DFT results

Compound & Symmetry & System & Functional & Remark & Result \\
\hline
wurtzite AlN & P63mc & S on N's site next to a vacancy of Al, charge +1, spin 3/2, about Cs symmetry & PBEsol on HSE06 geometries & the ground state is unsure & integrated spin density summed over all Al sites 0.11 electrons; integrated spin density summed over all N sites 2.67 electrons; integrated spin density summed over all S sites 0.22 electrons \\
V2AlC & P63/mmc & Cl trapped at a vacancy of Al, Cl next to 3 V, including the vacancy's formation, Cl taken from HCl with release of H2, removed Al referred to the pure element & RPBE on rescaled r2SCAN geometries & not checked against measurements & solution energy E_sol excluding zero-point energy 3.40 eV; solution energy with zero-point vibrational energy (ZPVE) evaluated at the r2SCAN level 3.41 eV \\
non-crystalline InGaZnO4 formed by cooling at 3 kelvin per picosecond & - & Ga atom (bonded to 4 O; 3.21 Å from the defect) at an O vacancy holding one H (charge +1; as H on metal; the missing O was bonded to 2 In and 2 Zn; nearest metals Zn at 1.9 Å, In at 2.0 Å, Zn at 2.3 Å, In at 2.4 Å and Ga at 3.4 Å) & HSE06 on r2SCAN geometries & such values missed their lab check; a learned potential made the glass & nuclear quadrupole coupling constant C_Q of ⁷¹Ga -13.6 MHz \\
pre-reactive complex for gas-phase ligand exchange between HfI4 and Ga(CH3)3 to form Hf(CH3)I3 and Ga(CH3)2I & - & singlet & ωB97M-V//ωB97X-D3(BJ) & not checked against measurements & ΔH(298 K) relative to separated reactants -39.9 kJ mol⁻¹ \\